Calculated properties

CsOsRe2Se4Cl3 (Cc) by r2SCAN+rVV10 => bulk elastic modulus 18 GPa